Simulation summary

formula & symmetry & system & functional & result \\
\hline
N$_{2}$H$_{8}$K$_{10}$NaZn$_{6}$RhF$_{28}$ & P1, #1 & (001) surface & r2SCAN+rVV10 & γ$_{surf}$ 0.28 J/m2 \\
Bi$_{2}$O$_{3}$ & Pbca, #61 & (100) surface & r2SCAN+rVV10 & γ$_{surf}$ 0.34 J/m2 \\
Pt$_{2}$PdZn$_{2}$O$_{8}$ & C2/m, #12 & - & DFT-r2SCAN & calculated bandgap 0.00 eV \\
LuS2 & Immm & - & DFT-r2SCAN & calculated bandgap 1.27 eV \\
LuY2Au6 & I4/mmm & - & DFT-r2SCAN & degree of current spin polarization (negative when minority-spin dominated) 0.00 %; minimum plasma energy ħω_p over all directions 4.70 eV; maximum directional plasma frequency ω$_{p}$,max 4.84 eV; resistivity–mean free path product 16.5 10⁻¹⁶ Ω m²; best-axis ρλ product 15.2 10⁻¹⁶ Ω m²; product of bulk resistivity and mean free path along the least favourable axis 17.3 10⁻¹⁶ Ω m² \\
Sn$_{2}$ThN & P4/nmm, #129 & (001) surface & r2SCAN+rVV10 & γ$_{surf}$ 0.84 J/m2 \\
Sr3Nb3Mo4Se14F3 & P-6 & - & DFT-r2SCAN & enthalpy of formation -1.53 eV atom⁻¹ \\
orthorhombic antiperovskite Ca$_{3}$SiO & Pnma, #62 & - & r2SCAN with the gap of HSE06, with independent particles & extinction coefficient k of the film at 365 nm 1.69; film RI at 365 nm 3.15 \\